Simulation summary

- As1 Sc1 Sr1 (P4/nmm): DFT-PBEsol mean density of states in a window of roughly ±0.2 eV centred on EF 0.860 states/eV per atom